## gaseous B(CF3), name: (trifluoromethyl)boron
binary-encounter-Bethe (BEB) theory on G0W0 levels//ωB97X-D3(BJ) results
remark: this method missed its lab check
maximum total electron ionization cross section σ<sub>max</sub>: 6.79 Å²

## gaseous InEt(hmds), name: (bis(trimethylsilyl)amido)(ethyl)indium
binary-encounter-Bethe (BEB) theory on Hartree-Fock orbitals with an ωB97M-V threshold results
remark: this method missed its lab check
maximum total electron ionization cross section σ<sub>max</sub>: 34.9 Å²

## gaseous SiH(OH)3, name: trihydroxysilane
binary-encounter-Bethe (BEB) theory on G0W0 levels//ωB97X-D3(BJ) results
remark: this method missed its lab check
maximum total electron ionization cross section σ<sub>max</sub>: 8.86 Å²

## gaseous MnMe(CO)3, name: tricarbonyl(methyl)manganese
binary-encounter-Bethe (BEB) theory on G0W0 levels//ωB97X-D3(BJ) results
remark: not checked against measurements; a ground state's spin is unsure
maximum total electron ionization cross section σ<sub>max</sub>: 16.5 Å²
electron energy at the ionization cross section maximum: 90 eV

## gaseous AlFCl2, name: dichlorofluoroaluminium
binary-encounter-Bethe (BEB) theory on Hartree-Fock orbitals with an ωB97M-V threshold results
remark: this method missed its lab check
maximum total electron ionization cross section σ<sub>max</sub>: 8.95 Å²

## gaseous GeCl2(CO), name: carbonyldichlorogermanium
binary-encounter-Bethe (BEB) theory on Hartree-Fock orbitals with an ωB97M-V threshold results
remark: this method missed its lab check
maximum total electron ionization cross section σ<sub>max</sub>: 12.0 Å²

## gaseous SnMe2(NMe2), name: (dimethylamido)dimethyltin
binary-encounter-Bethe (BEB) theory on G0W0 levels//ωB97X-D3(BJ) results
remark: this method missed its lab check
maximum total electron ionization cross section σ<sub>max</sub>: 20.1 Å²

## gaseous Sn(allyl)Me3, name: (allyl)trimethyltin
binary-encounter-Bethe (BEB) theory on Hartree-Fock orbitals with an ωB97M-V threshold results
remark: this method missed its lab check
maximum total electron ionization cross section σ<sub>max</sub>: 20.3 Å²